Simulation summary

r2SCAN with HSE06's shift run on tin aluminum silicon zinc oxide glass (Sn₀.₄₉Al₀.₂₆Si₀.₁₆Zn₀.₀₉O₁.₇₈) (remark: a learned potential made the glass) finished: computed optical band gap (Tauc) = 3.190 eV, RI at 633 nm = 1.870
r2SCAN with HSE06's shift run on HZO glass (Hf:Zr = 60:40) (remark: a learned potential made the glass) finished: computed optical band gap (Tauc) = 5.197 eV, RI at 633 nm = 2.145